Simulation summary

Formula, Symmetry, Case, Functional, Remark, "First (lowest) phonon-scattering resonance frequency, from phase shifts, whether sharp or broad [THz]"
4H-SiC, P63mc, "Nb on Si's site, 4H polytype, quasi-cubic (k) Si site, charge -1, 2 unpaired electrons", PBEsol (partly with r2SCAN force constants) + T-matrix, "not checked against measurements; the defect's scattering is probably a little low; a charged defect's resonance can depend on the cell's size; leaves out scattering by the defect's spin or reorientation; rough, as its electronic state depends on the k-points; sensitive to a small gap between the defect's levels", 3.7